Calculated properties

When CaY3Au4 (R-3m, #166) is calculated with r2SCAN meta-GGA, the real part of the relative permittivity at 633 nm is -4.6 and the imaginary relative permittivity (2nk) at 633 nm is 4.8.
When PtAg (P-6m2, #187) is calculated with r2SCAN meta-GGA, the real part of the relative permittivity at 633 nm is -6.9 and the imaginary relative permittivity (2nk) at 633 nm is 14.